Calculated properties

## NbZrSr2Rb4O7N (P1)
r2SCAN+rVV10 results
density: 4.16 g/cm³
energy above competing phases: 71 meV/atom
cohesive energy: 5.23 eV/atom

## ZnCu5Pd4 (R3m)
r2SCAN results
density: 10.31 g/cm³
energy above competing phases: 30 meV/atom
cohesive energy: 3.95 eV/atom
states at Fermi level: 0.18 per eV per atom

## NbTi4InO4Te2 (P4/mmm)
PBEsol results
density: 5.93 g/cm³
energy above competing phases: 79 meV/atom
states at Fermi level: 0.39 per eV per atom

## Tl2Zr2Sc2C3 (P-3m1)
r2SCAN results
density: 7.81 g/cm³
energy above competing phases: 2 meV/atom
cohesive energy: 5.88 eV/atom
states at Fermi level: 0.16 per eV per atom